Task: estimate the HSEsol result for delta′-NbN (space group P63/mmc).
Answer: density of states N(E) averaged over approximately E_F ± 0.4 eV 0.144 states/eV per atom

Task: estimate the PBEsol result for a neutral Ni vacancy (site 3 of 5) in PtNi5GeSi5 (space group Pm) (24-atom cell).
Answer: density of states N(E) averaged over approximately E_F ± 0.4 eV 0.309 states/eV per atom

Q: What does HSE06 give for CoIrTi₄ (space group No. 123)?
A: The density of states N(E) averaged over approximately E_F ± 0.4 eV is 0.483 states/eV per atom, the spin polarization near the Fermi level is 5.79 % and the highest spin moment of any atom is 1.623 μB.

Task: estimate the r2SCAN result for Co₂ITb₂ (space group No. 194).
Answer: density of states N(E) averaged over approximately E_F ± 0.4 eV 1.532 states/eV per atom, spin polarization near the Fermi level -67.76 % and highest spin moment of any atom 5.796 μB